DFT results

r2SCAN+rVV10 gives La2RuSe in P4mm a volume of 27.6 Å³/atom.

r2SCAN meta-GGA predicts that Na2CuPt2O6 in C2/m, No. 12 has an electron density of states mass of 11 m_e, an effective density of conduction states at 300 K of 9.5e+20 per cm³, a distance to the next conduction band of its spin of 0.54 eV, a hole mass of 26 m_e, a hole density of states mass of 18 m_e and an effective density of valence states at 300 K of 1.9e+21 per cm³.

r2SCAN meta-GGA gives Na3Sr(CO3)(PO4) in P21 an electrons per atom (filled shells, C 2p) of 1.4, a band centre from the valence band top (filled shells, C 2p) of -5.74 eV, an electrons per atom (filled shells, P 3p) of 1.1, a band centre from the valence band top (filled shells, P 3p) of -4.54 eV, an electrons per atom (filled shells, O 2p) of 5.0 and a band centre from the valence band top (filled shells, O 2p) of -2.45 eV.

HSE06 hybrid DFT gives Y4PtTe3 in Cmmm a calculated band gap of 0.00 eV.

r2SCAN meta-GGA gives IrPdGa2 in P4/mmm a mean interband ε2 from 800 to 2500 nm of 14.

r2SCAN meta-GGA gives Pd2Cu9Au in P4/mmm, No. 123 an electrons per atom (filled shells, Pd 4d) of 9.5, a band centre from the Fermi level (filled shells, Pd 4d) of -3.02 eV, an electrons per atom (filled shells, Cu 3d) of 9.8, a band centre from the Fermi level (filled shells, Cu 3d) of -2.54 eV, an electrons per atom (filled shells, Au 5d) of 9.7 and a band centre from the Fermi level (filled shells, Au 5d) of -5.19 eV.

r2SCAN meta-GGA gives ZrCoRhSn in F-43m, No. 216 an energy of formation of -0.63 eV/atom.

HSE06 hybrid DFT predicts that K2CaVF6 in Fm-3m, No. 225 has a sizes of the largest moments within atomic spheres (V) of 2.26 μB.

r2SCAN+U gives FeSiO3 in C2/c, No. 15 an elastic constant (C11) of 173 GPa, an elastic constant (C12) of 70.6 GPa, an elastic constant (C13) of 60.1 GPa, an elastic constant (C22) of 146 GPa, an elastic constant (C23) of 79.5 GPa and an elastic constant (C33) of 270 GPa.

r2SCAN+rVV10 gives HgAl2GeI8 in C2/m, No. 12 an electrons per atom (filled shells, I 5p) of 5.2 and a band centre from the valence band top (filled shells, I 5p) of -2.20 eV.

r2SCAN+U gives Ti2NbO6 in P-31m a quadrupole coupling size (Nb) of 13.9 MHz, a highest NQR line (Nb) of 2.32 MHz, a field gradient Vzz (O) of -3.03 ×10²¹ V/m², a field gradient's asymmetry (O) of 0.67, a quadrupole coupling size (O) of 1.87 MHz and a highest NQR line (O) of 0.524 MHz.

r2SCAN meta-GGA gives NbRuPd2 in Pmma, No. 51 an interband ε2 (3 eV) of 28 and an interband ε2 (5 eV) of 9.3.

r2SCAN meta-GGA predicts that Ba3SrIn in C2/m has an electrons outside the atoms per formula unit of 0.02.

r2SCAN meta-GGA gives Pt6SnGe in P4/mmm a volume of 15.8 Å³/atom.

r2SCAN meta-GGA gives Y2Mg in P4/mmm, No. 123 a reflectance (450 nm) of 56 %, a reflectance (550 nm) of 49 %, a reflectance (633 nm) of 47 % and a reflectance (650 nm) of 48 %.

r2SCAN meta-GGA predicts that La4Ni3Sn8 in Pmm2, No. 25 (remark: metallic, and in good metals electrons carry most of the heat) has a bulk over shear modulus of 1.87, a longitudinal sound speed of 4.08 km/s, a transverse sound speed of 2.28 km/s, a mean sound speed of 2.54 km/s, a Debye temperature of 259 K and a minimum lattice thermal conductivity of 0.56 W/(m K).